PBEsol run on HfZrTi2Nb4Ge4 [Amm2], at 16 GPa finished: density of states within about 0.4 eV of the Fermi level = 0.487 states/eV per atom